According to r2SCAN-D4/SMD//B3LYP-D4 with 12 explicit outer waters, the aqueous conversion of [VO₂(H₂O)₄]⁺ and C₃H₄O₄ into [VO₂(C₃H₄O₄)(H₂O)₃]⁺ and H₂O (ligand, in any protonation state: malonate) (remark: not checked against measurements, and ωB97M-V/SMD's mean absolute error on binding constants is 1.8 log units) has a log K at 25 °C of -3.8.